DFT results

When H interstitial in amorphous In-Ti-O (In:Ti = 5:1) is calculated with HSE06 (relaxed in HSE06) (remark: a learned potential made the glass; not checked against measurements; the RPA puts such levels lower in energy; single trapped electrons weren't searched, and may be lower in hybrids), the standard deviation over samples of the transition level (+1/-1, between each charge's most stable site, counting only the hydride at -1) is 0.12 eV and the standard deviation over samples of the transition level (+1/-1, between each charge's most stable site) is 0.05 eV.
We ran r2SCAN meta-GGA on H_i in a-InGaSnZnO (In:Ga:Sn:Zn = 2:1:1:2) (remark: a learned potential made the glass; not checked against measurements; the RPA puts such levels lower in energy) and found that its standard deviation over samples of the transition level (+1/-1, between each charge's most stable site, counting only the hydride at -1) is 0.19 eV.
When interstitial H in amorphous In2O3 (in cells of 150 atoms) is calculated with HSE06 (relaxed in HSE06) (remark: a learned potential made the glass; not checked against measurements; the RPA puts such levels lower in energy), the standard deviation over samples of the transition level (+1/-1, between each charge's most stable site, counting only the hydride at -1) is 0.08 eV.